Computed values

densified SiO$_2$ glass, one triplet O2 molecule, at one cell's bottleneck, in a ring of 10 Si and 10 O atoms, centred 1.98 Å from the nearest atom of the undisturbed glass, closest contact O to O 2.37 Å by rev-vdW-DF2 on r²SCAN+rVV10 geometries (remark: not checked against measurements; the glass is a bond-switching model; the search can miss sites where the gas takes an electron or reacts) -> permeation activation energy E$_P$ (maximum along the most favorable pathway through the glass, measured from the free gas) 1.80 eV, diffusion activation energy E$_D$ (maximum along the most favourable pathway through the glass, measured from the most stable site) 1.83 eV